Computed values

At the r2SCAN+rVV10//rev-vdW-DF2 level, C$_{2}$H$_{5}$ adsorbed on the MeCp-precovered Ru(0001) surface (1.9 MeCp/nm²) (in-plane cell area 1.59 nm²) (remark: the same calculation in rev-vdW-DF2 missed its lab check on clean surfaces; the clean surface's cell may differ in width) shows a change in adsorption energy relative to the clean surface (positive = weaker binding) of 0.20 eV.